Formula  Space group  System  Theory  Remark  Result
HgCdSe2  Cm  electrons  HSE06 + SOC  -  Seebeck coefficient at 300 K and a carrier concentration of 1e+18 cm⁻³ -146 uV/K; Seebeck coefficient at 300 K and a carrier concentration of 1e+19 cm⁻³ -47 uV/K
BaBeSiO4  Cm  CB electrons  HSE06 + SOC  -  Seebeck coefficient at 300 K and a carrier concentration of 1e+18 cm⁻³ -403 uV/K; Seebeck coefficient at 300 K and a carrier concentration of 1e+19 cm⁻³ -212 uV/K; Seebeck coefficient at 300 K and a carrier concentration of 1e+20 cm⁻³ -68 uV/K
Sn(SeO3)2  P21/c  electrons  HSE06 + SOC  -  Seebeck coefficient at 300 K and a carrier concentration of 1e+18 cm⁻³ -555 uV/K; Seebeck coefficient at 300 K and a carrier concentration of 1e+19 cm⁻³ -359 uV/K; Seebeck coefficient at 300 K and a carrier concentration of 1e+20 cm⁻³ -175 uV/K; Seebeck coefficient at 300 K and a carrier concentration of 1e+21 cm⁻³ -48 uV/K
Hf2ZrNi4Bi2Sb2  I-42m  CB electrons  r2SCAN + SOC  The undoped crystal's own electrons and holes change the coefficient by 10 μV/K or more up to 10¹⁸ per cm³ at 600 K and up to 10¹⁹ at 900 K, and the second set's often at heavier doping and lower temperature too. Those values hang on the gap, and on giving electrons and holes the same relaxation time. HSE06 gives these bands a gap of 0.61 eV  Seebeck coefficient at 300 K and a carrier concentration of 1e+18 cm⁻³ -542 uV/K; Seebeck coefficient at 300 K and a carrier concentration of 1e+19 cm⁻³ -348 uV/K; Seebeck coefficient at 300 K and a carrier concentration of 1e+20 cm⁻³ -177 uV/K; Seebeck coefficient at 300 K and a carrier concentration of 1e+21 cm⁻³ -61 uV/K
Sr3GeN3  R-3  holes  r2SCAN + SOC  The undoped crystal's own electrons and holes change the coefficient by 10 μV/K or more up to 10¹⁹ per cm³ at 600 K and up to 10²⁰ at 900 K, and the second set's often at heavier doping and lower temperature too. Those values, of which some even have their sign reversed, hang on the gap, and on giving electrons and holes the same relaxation time. r2SCAN usually makes a gap too narrow. HSE06 gives these bands a gap of 0.79 eV  Seebeck coefficient at 300 K and a carrier concentration of 1e+18 cm⁻³ 597 uV/K; Seebeck coefficient at 300 K and a carrier concentration of 1e+19 cm⁻³ 400 uV/K; Seebeck coefficient at 300 K and a carrier concentration of 1e+20 cm⁻³ 210 uV/K; Seebeck coefficient at 300 K and a carrier concentration of 1e+21 cm⁻³ 64 uV/K
AgB4O6F  C2  CB electrons  r2SCAN + SOC  -  Seebeck coefficient at 300 K and a carrier concentration of 1e+18 cm⁻³ -446 uV/K; Seebeck coefficient at 300 K and a carrier concentration of 1e+19 cm⁻³ -252 uV/K; Seebeck coefficient at 300 K and a carrier concentration of 1e+20 cm⁻³ -91 uV/K; Seebeck coefficient at 300 K and a carrier concentration of 1e+21 cm⁻³ -22 uV/K
Cu2GaAlS4  I-42m  electrons  HSE06 + SOC  -  Seebeck coefficient at 300 K and a carrier concentration of 1e+18 cm⁻³ -314 uV/K; Seebeck coefficient at 300 K and a carrier concentration of 1e+19 cm⁻³ -137 uV/K; Seebeck coefficient at 300 K and a carrier concentration of 1e+20 cm⁻³ -40 uV/K
Nb2Be17  R-3m  holes  r2SCAN + SOC  The undoped crystal's own electrons and holes change the coefficient by 10 μV/K or more up to 10²¹ per cm³ at 300 K, up to 10²¹ at 600 K and up to 10²¹ at 900 K, and the second set's often at heavier doping and lower temperature too. Those values hang on the overlap, and on giving electrons and holes the same relaxation time  Seebeck coefficient at 300 K and a carrier concentration of 1e+18 cm⁻³ 4 uV/K; Seebeck coefficient at 300 K and a carrier concentration of 1e+19 cm⁻³ 4 uV/K; Seebeck coefficient at 300 K and a carrier concentration of 1e+20 cm⁻³ 4 uV/K; Seebeck coefficient at 300 K and a carrier concentration of 1e+21 cm⁻³ 1 uV/K